Simulation summary

## strontium calcium titanium oxide SrCaTiO4 (space group I4mm), -3% biaxial strain in the (001) plane
PBE results
remark: doubtful
average electron effective mass: 0.57 mₑ

## lanthanum scandium tantalum oxide LaScTa2O8 (space group Cm), -2% uniaxial strain along [100]
PBEsol results
remark: doubtful
average electron effective mass: 1.53 mₑ

## ordered Ba0.5Ca0.5HfO3 (space group Pm), on the lattice of BaCaTi2O6
PBEsol results
average electron effective mass: 0.52 mₑ

## ordered Cd0.5Zn0.5Se (space group P-4m2)
PBE results
average electron effective mass: 0.06 mₑ

## lithium silver fluoride Li3Ag2F5 (space group Immm), +1.6% biaxial strain in the (001) plane
PBEsol+D3(BJ) results
average electron effective mass: 0.86 mₑ

## LaLuS3 (space group C2/m)
PBEsol results
remark: doubtful
average electron effective mass: 0.61 mₑ

## Cd6ZnSeTe6 (space group Cm)
r²SCAN results
average electron effective mass: 0.09 mₑ

## SbI3Cl8 (space group P-1), +1% uniaxial strain along [100], other dimensions held
optB88-vdW results
remark: doubtful
average electron effective mass: 2.22 mₑ

## PbSi4C5 (space group R3m), +2.4% biaxial strain in the (0001) plane, other dimensions held
GFN1-xTB (tight binding) results
average electron effective mass: 0.44 mₑ

## HfGeSi2O8 (space group P1)
r²SCAN results
average electron effective mass: 1.98 mₑ

## lithium indium telluride (space group I-42d), on the lattice of LiGaTe2
PBEsol results
average electron effective mass: 0.42 mₑ

## SrPb2Zr3O9 (space group Amm2)
PBEsol results
average electron effective mass: 0.68 mₑ

## cobalt aluminum oxide CoAlO3 (space group R-3)
PBEsol results
average electron effective mass: 1.70 mₑ

## tin monoselenide (space group Cmcm), -1.5% uniaxial strain along [100]
r²SCAN results
average electron effective mass: 0.22 mₑ

## calcium indium tantalum oxide Ca2InTaO6 (space group I4/m)
r²SCAN results
average electron effective mass: 0.70 mₑ

## HgZnS2 (space group P63mc), at 4.5 GPa
GLLB-SC results
average electron effective mass: 0.13 mₑ

## Pb3Mg2S4Se (space group Imm2)
PBEsol results
average electron effective mass: 0.26 mₑ

## ordered SnHf0.5Ti0.5O3 (space group Amm2), +1.2% uniaxial strain along [001]
revPBE results
average electron effective mass: 1.02 mₑ

## barium scandium hafnium oxide BaSc2HfO6 (space group R32)
r2SCAN+rVV10 results
average electron effective mass: 0.54 mₑ

## TiSiC2 (space group R3m), -0.8% uniaxial strain along [11-20]
GLLB-SC results
remark: doubtful: the k-points may have missed a band edge, or a crossing of bands
average electron effective mass: 1.16 mₑ

## Na3OCl (space group Pm-3m), +2% biaxial strain in the (111) plane
LDA results
average electron effective mass: 0.35 mₑ

## ZnBi2SnO6 (space group R3)
r²SCAN results
average electron effective mass: 0.98 mₑ

## ordered Ge0.5Si0.5C (space group P-6m2), +0.5% uniaxial strain along [0001]
vdW-DF-cx results
average electron effective mass: 0.39 mₑ

## scandium gallium aluminum nitride ScGaAlN3 (space group P3m1), +5.4% shear strain between [1-100] and [11-20]
GLLB-SC results
average electron effective mass: 0.53 mₑ

## CdZn5S3Se3 (space group Cm), +3% biaxial strain in the (100) plane, other dimensions held
LDA results
average electron effective mass: 0.11 mₑ

## fluorite-type SrCl2 (space group Fm-3m), -2% biaxial strain in the (001) plane
PBE results
average electron effective mass: 0.40 mₑ

## LaSbAl2O6 (space group R32)
PBEsol results
average electron effective mass: 0.29 mₑ

## ordered SnS0.5Se1.5 (space group P-3m1)
PBE+D3(BJ) results
average electron effective mass: 0.29 mₑ

## O3-nickel dioxide, +1.2% biaxial strain in the (0001) plane
PBE+D3(BJ) results
average electron effective mass: 1.04 mₑ

## tantala (space group I4/mmm)
PBEsol results
average electron effective mass: 0.39 mₑ

## AlBN2 (space group Cm), +4.5% uniaxial strain along [010]
PBEsol results
average electron effective mass: 0.79 mₑ

## TiO2(B) (space group C2/m)
PBE results
average electron effective mass: 2.03 mₑ
measured: TiO2 (anatase, I41/amd): electron mass 1 m_e (single crystal)